{"compound": "low-density a-InGaZnO₄ (ρ = 4.75 g/cm³)", "system": "Zn atom (bonded to 4 O; 2.46 Å from the defect) at interstitial H (charge -1; as a hydroxyl; nearest metals Ga at 2.4 Å, Zn at 2.5 Å, In at 2.5 Å, Zn at 3.0 Å and In at 3.0 Å)", "method": "HSE06 on r2SCAN geometries", "remark": "such values missed their lab check; a learned potential made the glass; it may ionize in a larger cell; metals trap two of the electrons, and in HSE06 such forms are almost never as stable as charge +1", "quadrupole coupling C_Q of ⁶⁷Zn [MHz]": 21.2}